Computed values

r2SCAN meta-GGA run on Cu5PdS4 (space group Pmmn) finished: mean Bader basin volume (Cu) = 12.7 Å³, mean Bader basin volume (Pd) = 16.4 Å³, mean Bader basin volume (S) = 19.6 Å³
r2SCAN meta-GGA run on AuSbO3 (space group C2/m) finished: mean Bader basin volume (Au) = 25.2 Å³, mean Bader basin volume (Sb) = 9.2 Å³, mean Bader basin volume (O) = 14.3 Å³
r2SCAN+U+rVV10 run on CaCo4(TeO3)4Cl2 (space group C2/c) finished: mean Bader basin volume (Ca) = 11.3 Å³, mean Bader basin volume (Co) = 9.7 Å³, mean Bader basin volume (Te) = 21.0 Å³, mean Bader basin volume (Cl) = 30.1 Å³, mean Bader basin volume (O) = 13.5 Å³
r2SCAN meta-GGA run on Y3Au4In7 (space group C2/m) finished: mean Bader basin volume (Y) = 17.3 Å³, mean Bader basin volume (Au) = 27.9 Å³, mean Bader basin volume (In) = 22.3 Å³
r2SCAN meta-GGA run on Pd3PtIn2 (space group Cmmm) finished: mean Bader basin volume (Pd) = 16.8 Å³, mean Bader basin volume (Pt) = 18.9 Å³, mean Bader basin volume (In) = 15.1 Å³
r2SCAN meta-GGA run on CaZr2TeO8 (space group Cmmm) finished: mean Bader basin volume (Ca) = 11.2 Å³, mean Bader basin volume (Zr) = 10.5 Å³, mean Bader basin volume (Te) = 8.4 Å³, mean Bader basin volume (O) = 14.2 Å³
r2SCAN meta-GGA run on ScNbCr4 (space group F-43m) finished: mean Bader basin volume (Sc) = 10.5 Å³, mean Bader basin volume (Nb) = 17.9 Å³, mean Bader basin volume (Cr) = 15.3 Å³
r2SCAN meta-GGA run on AgF (space group P6_3/mmc) finished: mean Bader basin volume (Ag) = 22.1 Å³, mean Bader basin volume (F) = 13.6 Å³